{"formula": "CaTi2In4", "sg": "I4/mmm", "xc": "r²SCAN", "calculated energy band gap [eV]": 0.00}